Within r²SCAN+rVV10, an unsupported (-101) nanosheet comprising 8 cationic layers of m-Hf<sub>0.5</sub>Zr<sub>0.5</sub>O<sub>2</sub> (P21/c) (layered Hf/Zr ordering, 3 adsorbed NH<sub>3</sub> per face, 35 Å² surface cell) (remark: not checked against measurements) is found to have a mean bond length of NH2 bound to 2 cations (at the surface) of 2.31 Å, a mean Bader charge of NH2 bound to 2 cations (at the surface) of -0.64 e, a mean Bader charge of NH3 bound to no cations (at the surface) of 0.01 e, a mean bond length of NH3 bound to 1 cation (at the surface) of 2.39 Å, a mean Bader charge of NH3 bound to 1 cation (at the surface) of 0.06 e and a mean bond length of O bound to 3 cations (at the surface) of 2.10 Å.
Within r²SCAN+rVV10, a free-standing ZrO<sub>2</sub> slab (parent phase: polar orthorhombic Pca21, orientation: (101), cation layers: 8) (polarization along c, NH<sub>3</sub> adsorbed on both sides, 3 per side per 37 Å² surface cell) (remark: not checked against measurements; it may have no barrier to the lower form; only metastable) is found to have a mean bond length of NH2 bound to 2 cations (at the polarization's positive face) of 2.33 Å, a mean Bader charge of NH2 bound to 2 cations (at the polarization's positive face) of -0.66 e, a mean bond length of NH3 bound to 1 cation (at the polarization's positive face) of 2.45 Å, a mean Bader charge of NH3 bound to 1 cation (at the polarization's positive face) of 0.04 e, a mean bond length of O bound to 3 cations (at the polarization's positive face) of 2.13 Å and a mean Bader charge of O bound to 3 cations (at the polarization's positive face) of -1.32 e.